First-principles data

Q: What does rev-vdW-DF2 give for an antiparallel bilayer of WS2 on MoS2 in AbA BaB stacking (sites lettered from the bottom, anions in capitals, strained to a common lattice, in an applied vertical field D/ε0, positive upward, atoms held fixed, steps are vacuum above minus below, without the applied field's own drop) (remark: not checked against measurements)?
A: The ΔV at D/ε0 = 2 V/nm is 2115.4 mV.